Simulation summary

When S on O's site next to a vacancy of O in β-Ga2O3 in C2/m (in its lowest form at each charge) is calculated with DFT (r2SCAN) (remark: not checked against measurements), the relaxation volume in charge state 0 is 6.9 Å^3, the rate of change of formation energy with (001) in-plane biaxial tensile strain at charge 0 is -1 meV/% and the strain coefficient of the formation energy for uniaxial stress along [100], tension positive, charge state q = 0 is -24 meV/%.
We ran DD-PBE0 on HSE06 geometries on F on O's site next to N on O's site in θ-Al2O3 in C2/m (charge -1, spin 1/2, on the O site with 3 Al at a mean 1.83 Å and the O site with 4 Al at a mean 1.93 Å, about C1 symmetry, nucleus: Al with 4 O at 1.78 to 1.85 Å, 2.6 Å from the atom with the most spin) (remark: this charge is never the stable one) and found that its e²qQ/h of ²⁷Al is 4.63 MHz and its ∫(ρ↑ − ρ↓) dV over the atom's Voronoi cell is 0.213 electrons.
When the reaction cyclo[CH(SiH)CHCHCHCH]* → cyclo[CH(Si)CHCHCHCH]* + H* on Si/Ti-terminated C54-TiSi2(131) (axes a < b < c) is calculated with harmonic transition-state theory on rev-vdW-DF2 (remark: this method missed its lab check on barriers), the 200 °C forward rate constant, log10(k/s⁻¹) is 10.1, the 300 °C forward rate constant, log10(k/s⁻¹) is 10.7, the 400 °C forward rate constant, log10(k/s⁻¹) is 11.1 and the log10 of the reverse reaction rate per site in s⁻¹ at unit coverages and 300 °C is 10.2.
When the mean spectrum of 8 random O atoms in a-Ga-Zn-O (cation ratio Ga:Zn = 1:2) (melt-quench model no. 2, without defects, 1 eV smearing, energy calibration from the experimental ZnO peak position) is calculated with r2SCAN with half a core hole (remark: such values missed their lab check; a learned potential made the glass), the onset energy of the oxygen K-edge NEXAFS spectrum at the 0.25 Mb level is 532.31 eV, the O K-edge absorption centroid position in the 528–548 eV window is 538.95 eV and the position of the only O K-edge absorption peak is 536.8 eV.
When interstitial H (charge +1; 4.6 Å into the amorphous ZrO2 from the interface; nearest its centre are H at 0.0 Å, O at 1.0 Å and O at 2.2 Å) in a stack of a-ZrO2-coated a-SiO2 is calculated with PBEsol on HSE06 geometries (remark: atoms' shifts narrowly missed their lab check; one small model of the interface), the initial-state contribution to the defect-induced Zr 3d binding-energy shift ΔEB of an individual atom 2.8 Å from the defect center (algebraically higher of 2 distinct shifts at that distance) is 0.36 eV, the defect-induced initial-state O 1s core-level shift for one atom 2.8 Å from the defect center is 0.16 eV, the change in O 1s binding energy on introducing the defect (initial-state model, 2-atom average at 3.1 Å from the defect centre) is 0.12 eV, the change in Zr 3d binding energy on introducing the defect (initial-state model, 2-atom average at 3.1 Å from the defect centre) is 0.15 eV, the defect-induced initial-state O 1s core-level shift for one atom 3.3 Å from the defect center is 0.12 eV and the defect-induced initial-state O 1s core-level shift for one atom 3.4 Å from the defect center is 0.04 eV.
We ran HSE06 on r2SCAN geometries on an O atom (bonded to 3 In and 1 Zn at 2.05 to 2.37 Å) in amorphous multicomponent oxide with In, Ga and Zn cations in a mole ratio of 5:1:6 (non-defective cell, melt-quench realization 5) (remark: such values missed their lab check; a learned potential made the glass) and found that its ¹⁷O quadrupolar coupling constant C_Q is 2.34 MHz.
We ran r2SCAN+rVV10 on the reaction Sn* + 4 F* + NMe3(g) → Sn vacancy + SnF4(NMe3)(g) at a top Sn atom (originally bonded to 5 O and 1 F) on rutile-structured SnO2(110) after surface fluorination to 9.3 F/nm² (A = 1.29 nm² per surface cell) (remark: not checked against measurements; sensitive to the slab's thickness) and found that its overall reaction energy per atom removed is 4.31 eV.
We ran r2SCAN+rVV10 on the band of the Si-O stretch of OH bonded to Si (2 modes per cell) at the reacting site before the step Hf-O-H* + InMe3 → Hf-O-InMe2* + CH4 (earlier: HfCl4 binds at O-H and loses Cl as HCl, then H2O replaces the grafted group's Cl with OH, releasing HCl (three times)) on OH-terminated α-cristobalite SiO2(101) with 4.9 single Si-OH groups per nm² (A_cell = 1.6 nm²) and found that its average length of the stretching bonds is 1.615 Å, its Cartesian interatomic force constant along the bond is 28.1 eV/Å² and its weight of the assigned motion in the band is 68 %.
We ran DFT (r2SCAN) on Y2O3 in Ia-3 (bixbyite-type structure, in tension along [110], other stresses relaxed) and found that its true tensile stress at 1% strain is 1.77 GPa, its true tensile stress at 2.5% strain is 4.27 GPa, its true tensile stress at 5% strain is 8.16 GPa, its true tensile stress at 7.5% strain is 11.6 GPa, its true tensile stress at 10% strain is 14.6 GPa and its true tensile stress at 12.5% strain is 17.0 GPa.
We ran hybrid DFT (HSE06) on the Ta-Sc pair (Ta_Hf–Sc_Hf) in monoclinic HfO2 in No. 14 (lowest formation energy configuration for each q) (remark: not checked against measurements) and found that its defect relaxation volume in charge state -1 at EF = E_VBM is -1.2 Å^3 and its defect relaxation volume in charge state -1 at EF = E_CBM is -1.2 Å^3.
We ran r2SCAN ΔSCF on B on Mg's site next to B on Mg's site in MgO in Fm-3m (charge +2, atom: B with 3 O at 1.38 to 1.41 Å and 3 Mg at 2.40 to 2.43 Å, part of the defect) (remark: such values missed their lab check, which had only other elements) and found that its B 1s core-level binding energy shift relative to substitutional B on the Mg site in charge state +1 is 0.01 eV, its B 1s initial-state CLS vs. B_Mg (q = +1) is -0.05 eV and its B 1s XPS shift due to final-state effects (referenced to boron substituting for magnesium in the +1 charge state) is 0.06 eV.
When the TS for C penetration into the Si/Ti-terminated TiSi(210) surface (axes b < c < a, 1.0 C atoms/nm², between its most stable site on the surface and that up to 2.15 Å deep) is calculated with rev-vdW-DF2, the height of the carbon atom over the uppermost atoms of the pristine surface is -0.43 Å, the C–Si NN distance is 1.91 Å, the C–Ti NN distance is 1.94 Å and the Bader net atomic charge Q(C) is -1.98 e.